DFT results

Calculations on the SiH3/RuAl(110) adsorption system with a bare substrate (coverage 1.00 per nm², intact) with rev-vdW-DF2 (remark: partly dissociated, with a bond stretched by over 18%; at best metastable, as a reacted form is lower in r2SCAN+rVV10) yield a minimum H-Ru distance between adsorbate H and surface Ru of 1.71 Å.

Calculations on atomic H adsorbed on Ru(0001) precovered with 1.3 (EtCp) per nm² (1.59 nm² cell) with rev-vdW-DF2 yield a nearest surface Ru distance from adsorbate H of 1.90 Å.